RPBE gives Co diffusion along the Σ27 (115)[1-10] symmetric tilt grain boundary in fcc Cu (remark: the same calculation in r2SCAN missed its lab check; may depend on the cell's width) an activation energy in the easiest direction minus the bulk's of -0.63 eV and an activation energy in the easiest direction minus the bulk's, plus the segregation energy of -0.60 eV.